First-principles data

orthorhombic BaAu$_2$GeTe$_4$(010) surface (space group I222, orthorhombic), film 15.9 angstroms in thickness by LDA -> calculated energy band gap 0.53 eV
hexagonal scandium platinum telluride (Sc$_6$PtTe$_2$) (space group P$\bar{6}$2m, hexagonal) by HSE06 -> calculated energy band gap 0.00 eV
tetragonal intermetallic Cr$_4$Ga (space group I4/m, tetragonal) by TM -> calculated energy band gap 0.00 eV
tetragonal lithium oxide (Li$_2$O) (space group P4$_2$/mnm, tetragonal), (001) surface plane, film 10.7 angstroms in thickness by HSE06 -> calculated energy band gap 4.44 eV; vs lab value: bulk Li2O (Fm-3m): band gap 8.0 eV (single crystal)
La2Zr2O5Te2 (space group I4/mmm) by r2SCAN+D3(BJ)-ATM -> calculated energy band gap 1.22 eV
TlCuS (space group P4/nmm) by GW (G₀W₀@PBEsol) -> calculated energy band gap 0.40 eV
Sc4TiAs5, (100) film, about 8 Å thick ({310} on the underlying cubic axes), with Hf for the outermost Sc by r²SCAN -> calculated energy band gap 0.00 eV
CdSiPAs (space group I212121) by vdW-DF-C09 -> calculated energy band gap 1.15 eV
LaCoPoO6 (space group P312) by r²SCAN -> calculated energy band gap 1.27 eV
VIr8Ni2 (space group C2/m) by MS1 -> calculated energy band gap 0.00 eV
orthorhombic Mg$_2$InPN$_4$ (space group Pmn2$_1$, orthorhombic) by r2SCAN+D4 -> calculated energy band gap 2.38 eV
monoclinic Pt$_3$Ge$_2$Si$_2$(001) surface (space group C2/m, monoclinic), film 10.0 angstroms in thickness by r²SCAN -> calculated energy band gap 0.00 eV
thortveitite-type manganese pyroarsenate(110) surface, film 5.2 angstroms in thickness by HSE12 (remark: not the ground state) -> calculated energy band gap 4.30 eV
rhombohedral nickel platinum oxide (NiPtO$_3$) (space group R$\bar{3}$, rhombohedral), (11$\bar{2}$0) surface plane, film 5.1 angstroms in thickness by HISS (remark: not the ground state) -> calculated energy band gap 1.44 eV
hexagonal intermetallic Ni$_2$AuIn(10$\bar{1}$0) surface (space group P6mm, hexagonal), film 14.6 angstroms in thickness by HSE06 -> calculated energy band gap 0.00 eV
monoclinic intermetallic Ir$_2$Rh$_3$(010) surface (space group P2$_1$/m, monoclinic), film 7.6 angstroms in thickness by HISS+SOC -> calculated energy band gap 0.00 eV
trigonal titanium tantalum indium carbide (Ti$_3$TaIn$_2$C$_2$) (space group P3m1, trigonal), (11$\bar{2}$0) surface plane, film 4.7 angstroms in thickness by vdW-DF3-opt1 -> calculated energy band gap 0.00 eV
orthorhombic Zr$_2$TeSe (space group Amm2, orthorhombic) by HISS+SOC -> calculated energy band gap 0.00 eV
monoclinic intermetallic Pt$_2$Cu$_5$ (space group C2/c, monoclinic) by PBEsol -> calculated energy band gap 0.00 eV
tetragonal SrGeN$_2$(110) surface (space group I$\bar{4}$2d, tetragonal), film 8.0 angstroms in thickness by vdW-DF-cx -> calculated energy band gap 1.94 eV
tetragonal magnesium nickel nitride (MgNiN) (space group P4/mmm, tetragonal) by sX-LDA -> calculated energy band gap 0.00 eV
tetragonal intermetallic W$_5$Mo$_3$(110) surface (space group P4/mmm, tetragonal), film 6.7 angstroms in thickness by HSE12s -> calculated energy band gap 0.00 eV
MgZn3O4, (100) film, about 11 Å thick, with Cu for the outermost Zn by HSE06 (remark: doubtful) -> calculated energy band gap 0.46 eV
intermetallic Mg$_6$Pt$_5$Ag, (001)-oriented film, ~14 Å slab cut parallel to {101} of the tetragonal parent structure, with Zn occupying the outermost Mg sites by HSE06 -> calculated energy band gap 0.00 eV
RbKPtTe2 (space group Imm2) by TM -> calculated energy band gap 0.94 eV
rhombohedral copper cobalt sulfide (CuCoS$_2$) (space group R$\bar{3}$m, rhombohedral) by LDA -> calculated energy band gap 0.20 eV
monoclinic intermetallic Mg$_4$CuIn(100) surface (space group C2/c, monoclinic), film 7.6 angstroms in thickness by r²SCAN -> calculated energy band gap 0.00 eV
tetragonal intermetallic TiPtAu(110) surface (space group I4mm, tetragonal), film 7.1 angstroms in thickness by HISS+SOC -> calculated energy band gap 0.00 eV
orthorhombic tantalum diselenide (TaSe$_2$) (space group Cmce, orthorhombic), ultrathin sheet, thickness of 2 layers by HSE06+D3(BJ) -> calculated energy band gap 0.00 eV; vs lab value: bulk TaSe2 (phase not stated): band gap 0 eV (a metal, no gap)
orthorhombic platinum silicide (PtSi$_2$) (space group Pnnm, orthorhombic), (100) surface plane, film 11.3 angstroms in thickness by HSE06 -> calculated energy band gap 0.00 eV
La2Au4Ag3 (space group Fmmm) by PBEsol -> calculated energy band gap 0.00 eV
Nb5Mo4Fe (space group P4/mmm), (110) surface, 9.0 Å film by HISS -> calculated energy band gap 0.00 eV